At the DFT-r2SCAN level, SnV₂ in I4/mmm (under biaxial strain of +4.5% in the (001) plane, other dimensions fixed) shows a mean distance to the nearest neighbour of 2.725 Å, a shortest distance from Sn to its first shell of neighbours of 2.811 Å and a longest distance from Sn to its first shell of neighbours of 2.907 Å.

According to DFT-HSE06, HgSr₂AsSb in Cmc2₁ (under biaxial strain of +1% in the (001) plane, other dimensions fixed) has a mean distance to the nearest neighbour of 2.953 Å, a shortest distance from Hg to its first shell of neighbours of 2.777 Å and a longest distance from Hg to its first shell of neighbours of 3.025 Å.

According to DFT-r2SCAN, Mg2Sc2Ti in I4/mmm (+2.25% shear strain between [001] and [110]) has a mean distance to the nearest neighbour of 3.023 Å, a shortest distance from Ti to its first shell of neighbours of 2.998 Å and a longest distance from Ti to its first shell of neighbours of 3.199 Å.

According to DFT-r2SCAN, Ni₃Al₃Co₂ in Pm (keeping the Co₂Pd₃Ni₃ lattice) has a mean distance to the nearest neighbour of 2.485 Å and a mean distance from the Al site to its 12 nearest neighbours of 2.628 Å.

At the HSE06+D3 level, antimony(III) oxychloride (SbOCl) in P4/nmm (keeping the SbOBr lattice) shows a mean distance to the nearest neighbour of 2.494 Å and a mean distance from the Cl site to its 8 nearest neighbours of 3.094 Å.

According to DFT-r2SCAN, CdPd₂ in P6₃/mmc has a mean distance to the nearest neighbour of 2.677 Å, a lattice constant a of 4.583 Å, a lattice constant c of 5.478 Å and a mean distance from the Cd site to its 11 nearest neighbours of 2.845 Å.

According to DFT-PBEsol, SnSc₄Te₃ in Pm3̄m (keeping the Sc₄GeTe₃ lattice) has a mean distance to the nearest neighbour of 2.861 Å and a mean distance from the Sn site to its 6 nearest neighbours of 2.861 Å.

At the DFT-PBEsol level, InAlMn₂N in P4/mmm (keeping the Mn₂FeInN lattice) shows a mean distance to the nearest neighbour of 2.065 Å and a mean distance from the Al site to its 2 nearest neighbours of 1.929 Å.

According to DFT-HSE06, Pb5CdSeTe5 in P3m1 (-2.4% biaxial strain in the (0001) plane, other dimensions held) has a mean distance to the nearest neighbour of 3.118 Å, a shortest distance from Pb to its first shell of neighbours of 3.066 Å and a longest distance from Pb to its first shell of neighbours of 3.204 Å.

According to DFT-PBEsol, AlIn₂As₃ in Cmcm (keeping the In₂AlSb₃ lattice) has a mean distance to the nearest neighbour of 2.725 Å and a mean distance from the As site to its first shell of neighbours of 3.020 Å.

At the DFT-r2SCAN level, A15 V₃Ge in Pm3̄n (ε = +3% along [110], all other strain components zero) shows a mean distance to the nearest neighbour of 2.446 Å, a shortest distance from Ge to its first shell of neighbours of 2.662 Å and a longest distance from Ge to its first shell of neighbours of 2.685 Å.

According to DFT-r2SCAN, bcc niobium metal (ε = -3% along [001], all other strain components zero) has a mean distance to the nearest neighbour of 2.834 Å, a shortest distance from Nb to its first shell of neighbours of 2.834 Å and a longest distance from Nb to its first shell of neighbours of 2.834 Å.

According to DFT-HSE06, beta-tungstic oxide in Pbcn (ε = +3.6% along [001], all other strain components zero) has a mean distance to the nearest neighbour of 1.775 Å, a shortest distance from W to its first shell of neighbours of 1.755 Å and a longest distance from W to its first shell of neighbours of 2.181 Å.

At the DFT-HSE06 level, CsAs₄N₃O₆ in P6/mmm (+5.4% [11̄00]/[112̄0] shear strain) shows a mean distance to the nearest neighbour of 1.769 Å, a shortest distance from Cs to its first shell of neighbours of 3.292 Å and a longest distance from Cs to its first shell of neighbours of 3.389 Å.

At the DFT-PBEsol level, CrV2CN2 in Fmmm (+1% biaxial strain in the (001) plane, other dimensions held) shows a mean distance to the nearest neighbour of 1.988 Å, a shortest distance from V to its first shell of neighbours of 1.921 Å and a longest distance from V to its first shell of neighbours of 2.197 Å.

At the DFT-PBEsol level, Ga₂Fe₃Re₃ in Pmmm (keeping the Mn₃Fe₃Ga₂ lattice) shows a mean distance to the nearest neighbour of 2.462 Å and a mean distance from the Re site to its 12 nearest neighbours of 2.557 Å.

At the DFT-HSE06 level, BaTiO3 in Amm2 (+4.5% shear strain between [010] and [100]) shows a mean distance to the nearest neighbour of 2.042 Å, a shortest distance from Ba to its first shell of neighbours of 2.734 Å and a longest distance from Ba to its first shell of neighbours of 2.994 Å.

According to HSE06+D3, niobium trisulfide-I (+1.5% [100]/[010] shear strain) has a mean distance to the nearest neighbour of 2.229 Å, a shortest distance from Nb to its first shell of neighbours of 2.432 Å and a longest distance from Nb to its first shell of neighbours of 2.650 Å.

At the DFT-HSE06 level, CdZnGe₂P₂As₂ in C2 (+1.5% [010]/[100] shear strain) shows a mean distance to the nearest neighbour of 2.399 Å, a shortest distance from Zn to its first shell of neighbours of 2.417 Å and a longest distance from Zn to its first shell of neighbours of 2.481 Å.

At the DFT-r2SCAN level, Ga₆Hf₅ in Cmmm (keeping the Ti₅Ga₆ lattice) shows a mean distance to the nearest neighbour of 2.564 Å and a mean distance from the Hf site to its first shell of neighbours of 2.911 Å.

According to DFT-HSE06, CaFeOS in P21 (on the lattice of CaFeOSe) has a mean distance to the nearest neighbour of 2.188 Å and a mean distance from the S site to its 2 nearest neighbours of 2.513 Å.

At the DFT-r2SCAN level, CuSc₄SeS₂ in P2/m (keeping the Y₄CuSeS₂ lattice) shows a mean distance to the nearest neighbour of 2.772 Å and a mean distance from the Sc site to its 6 nearest neighbours of 2.821 Å.

At the DFT-r2SCAN level, GaAlBi₂ScN₅ in Cm (keeping the ScIn₂AlGaN₅ lattice) shows a mean distance to the nearest neighbour of 1.967 Å and a mean distance from the Bi site to its 4 nearest neighbours of 2.346 Å.

At the DFT-r2SCAN level, IrMn₅ in Amm2 (keeping the Mn₅Ni lattice) shows a mean distance to the nearest neighbour of 2.401 Å and a mean distance from the Ir site to its 12 nearest neighbours of 2.483 Å.

At the DFT-HSE06 level, wurtzite InP in P63mc (-2.4% biaxial strain in the (10-10) plane, other dimensions held) shows a mean distance to the nearest neighbour of 2.511 Å, a shortest distance from P to its first shell of neighbours of 2.511 Å and a longest distance from P to its first shell of neighbours of 2.520 Å.

At the rVV10 level, XeC2O4F2 in C2/m (-4.5% biaxial strain in the (100) plane, other dimensions held) shows a mean distance to the nearest neighbour of 1.465 Å, a shortest distance from Xe to its first shell of neighbours of 2.052 Å and a longest distance from Xe to its first shell of neighbours of 2.052 Å.

According to DFT-PBEsol, IrTa₉ in C2/m (keeping the V₉Ir lattice) has a mean distance to the nearest neighbour of 2.535 Å and a mean distance from the Ta site to its first shell of neighbours of 2.695 Å.

According to DFT-r2SCAN, PrMo2Si2C in P4/mmm (-2.25% biaxial strain in the (001) plane, other dimensions held) has a mean distance to the nearest neighbour of 2.280 Å, a shortest distance from Mo to its first shell of neighbours of 2.065 Å and a longest distance from Mo to its first shell of neighbours of 2.065 Å.

At the DFT-HSE06 level, Mg₂Pb₅Se₂Te₅ in R3m (under biaxial strain of +1.5% in the (0001) plane, other dimensions fixed) shows a mean distance to the nearest neighbour of 3.101 Å, a shortest distance from Se to its first shell of neighbours of 2.908 Å and a longest distance from Se to its first shell of neighbours of 3.175 Å.

At the DFT-PBEsol level, TmCsO₂ in R3̄m (keeping the RbTmO₂ lattice) shows a mean distance to the nearest neighbour of 2.413 Å and a mean distance from the Cs site to its 6 nearest neighbours of 2.907 Å.

At the DFT-r2SCAN level, AlYIn in P6̄2m (keeping the InYZn lattice) shows a mean distance to the nearest neighbour of 2.818 Å and a mean distance from the Al site to its 9 nearest neighbours of 2.956 Å.

At the DFT-HSE06 level, chalcopyrite-type CuPN₂ (under biaxial strain of +1.6% in the (100) plane, other dimensions fixed) shows a mean distance to the nearest neighbour of 1.773 Å, a shortest distance from N to its first shell of neighbours of 1.647 Å and a longest distance from N to its first shell of neighbours of 1.650 Å.